Compound, Functional, Remark, Result
"cleavage of hydrogen from surface-bound SiHCl2, with SiCl2 and H both staying adsorbed, on Mo5Si3(110) terminated by silicon", rev-vdW-DF2, -, "Si-H separation at the saddle point for the dissociating bond 2.79 Å; magnitude of the TS imaginary frequency with the slab atoms held fixed 629 cm^-1; transition-state net Bader charge of the adsorbate -0.81 e; ZPE correction to Ea,fwd -0.06 eV"
SiH3* → SiH2* + H* on the Si-terminated (10-11) surface of hexagonal MoSi2, rev-vdW-DF2, -, "Si-H separation at the saddle point for the dissociating bond 1.77 Å; magnitude of the TS imaginary frequency with the slab atoms held fixed 15 cm^-1; transition-state net Bader charge of the adsorbate -0.18 e; ZPE correction to Ea,fwd -0.02 eV"
"cleavage of hydrogen from surface-bound Si2H6, with SiH3SiH2 and H both staying adsorbed, on NbSi2(10-12) terminated by silicon", rev-vdW-DF2, it probably has a faster way to split, "Si-H separation at the saddle point for the dissociating bond 1.92 Å; magnitude of the TS imaginary frequency with the slab atoms held fixed 317 cm^-1; transition-state net Bader charge of the adsorbate -0.55 e; ZPE correction to Ea,fwd -0.04 eV"
"cleavage of hydrogen from surface-bound SiH2CH3, with SiHCH3 and H both staying adsorbed, on CoSi2(111) terminated by silicon", rev-vdW-DF2, -, "Si-H separation at the saddle point for the dissociating bond 2.15 Å; magnitude of the TS imaginary frequency with the slab atoms held fixed 184 cm^-1; transition-state net Bader charge of the adsorbate -0.25 e; ZPE correction to Ea,fwd -0.05 eV"
"H atom transfer from adsorbed Si2H6 to the Si-terminated C54-TiSi2(111) surface, leaving SiH3SiH2*", rev-vdW-DF2, -, "Si-H separation at the saddle point for the dissociating bond 2.24 Å; magnitude of the TS imaginary frequency with the slab atoms held fixed 22 cm^-1; transition-state net Bader charge of the adsorbate -0.63 e; ZPE correction to Ea,fwd 0.00 eV"
the reaction cyclo[CH(SiH3)CHCHCHCH]* → cyclo[CH(SiH2)CHCHCHCH]* + H* on Si-terminated NiSi2(111), rev-vdW-DF2, -, "Si-H separation at the saddle point for the dissociating bond 1.77 Å; magnitude of the TS imaginary frequency with the slab atoms held fixed 767 cm^-1; transition-state net Bader charge of the adsorbate -1.22 e; ZPE correction to Ea,fwd -0.07 eV"
SiH2F* ⟶ SiHF* + H* dissociation on the mixed Ru/Si-terminated (110) facet of RuSi (CsCl type), rev-vdW-DF2, -, "Si-H separation at the saddle point for the dissociating bond 3.51 Å; magnitude of the TS imaginary frequency with the slab atoms held fixed 472 cm^-1; transition-state net Bader charge of the adsorbate 0.11 e; ZPE correction to Ea,fwd -0.09 eV"
hydrogen transfer from adsorbed SiH2N(C(CH3)(NCH3))(CH3) to the Ru(0001) surface leaving adsorbed SiHN(C(CH3)(NCH3))(CH3), rev-vdW-DF2, -, Si-H separation at the saddle point for the dissociating bond 2.21 Å; magnitude of the TS imaginary frequency with the slab atoms held fixed 361 cm^-1; transition-state net Bader charge of the adsorbate -0.12 e